Task: estimate the r²SCAN result for bismuth at the aluminum position in corundum (alumina) (charge +2).
Answer: smallest eigenvalue of the on-site force-constant matrix of Bi 35.8 eV/Å², on-site force constant of Bi along the intermediate principal axis 44.4 eV/Å² and Bi self-force constant along the stiffest principal axis 44.4 eV/Å²